DFT results

Formula, System, Functional, Remark, Initial-state part of the Ge 2p shift (relative to the same atom without the defect) [eV], Final-state (screening) part of the Ge 2p shift (relative to the same atom without the defect) [eV]
pseudomorphic Si0.5Ge0.5 on Si(001), Ge atom (bonded to 1 Si at 2.41 Å and 2 Ge at 2.45 to 2.52 Å; 2.1 Å from the defect's centre; 6.2 Å into the Si0.5Ge0.5 from the interface) at a Si vacancy (charge -1; spin moment 1 μB; 4.9 Å into the Si0.5Ge0.5 from the interface) in a stack, PBEsol ΔSCF on HSE06 geometries, atoms' shifts narrowly missed their lab check; one small model of the interface, -0.48, -0.18